Simulation summary

r²SCAN+rVV10 run on K2SHI (space group P2_1/m) finished: cell volume per atom = 30.5 Å³ per atom
r2SCAN run on TiMo (space group Amm2) finished: cell volume per atom = 15.9 Å³ per atom
r²SCAN+rVV10 run on Ce5LiTe8 (space group C2) finished: cell volume per atom = 31.2 Å³ per atom
r2SCAN run on SrCuMgF6 (space group P-31c) finished: cell volume per atom = 13.8 Å³ per atom
r²SCAN+U run on NiV5P6O24 (space group P1) finished: cell volume per atom = 11.8 Å³ per atom
r2SCAN run on GaRhZr2 (space group P2_1/m) finished: cell volume per atom = 18.9 Å³ per atom
r2SCAN run on Cd2Rb2TeO6 (space group C2/m) finished: cell volume per atom = 16.7 Å³ per atom
r2SCAN run on Ga2RuLa2Ge4 (space group I4/mmm) finished: cell volume per atom = 20.0 Å³ per atom
r²SCAN+rVV10 run on PbFr2S2 (space group P2_1/c) finished: cell volume per atom = 39.3 Å³ per atom
r²SCAN+rVV10 run on BiBeNb (space group Cmcm) finished: cell volume per atom = 19.5 Å³ per atom
r2SCAN run on Sc2HfIr (space group Cmcm) finished: cell volume per atom = 21.0 Å³ per atom
r2SCAN run on RbK2GdTa2O8 (space group P-3m1) finished: cell volume per atom = 18.2 Å³ per atom
r2SCAN run on Ga2Ag9Mg (space group P4/mmm) finished: cell volume per atom = 17.1 Å³ per atom
r2SCAN run on CaCo5Ge3 (space group Cmcm) finished: cell volume per atom = 14.7 Å³ per atom
r2SCAN run on Ni7AsP2 (space group I4/mmm) finished: cell volume per atom = 11.5 Å³ per atom
r²SCAN+rVV10 run on C17H8Br2F4O2 (space group P-1) finished: cell volume per atom = 11.3 Å³ per atom
r2SCAN run on Al5Au3Sc2 (space group Cmc2_1) finished: cell volume per atom = 17.7 Å³ per atom
r²SCAN+U run on CoNi2Tl3F9 (space group P-3m1) finished: cell volume per atom = 13.8 Å³ per atom
r²SCAN+rVV10 run on N2S3O2 (space group C2/c) finished: cell volume per atom = 16.6 Å³ per atom
r²SCAN+rVV10 run on SnGaTe (space group R-3m) finished: cell volume per atom = 32.2 Å³ per atom
r2SCAN run on OsTi4Hf (space group C2/m) finished: cell volume per atom = 17.1 Å³ per atom
r2SCAN run on Ba2ZnAlF9 (space group Pnma) finished: cell volume per atom = 13.9 Å³ per atom
r2SCAN run on WBiO4F (space group C2/m) finished: cell volume per atom = 17.9 Å³ per atom
r²SCAN+rVV10 run on CaSrAsI (space group R3m) finished: cell volume per atom = 32.9 Å³ per atom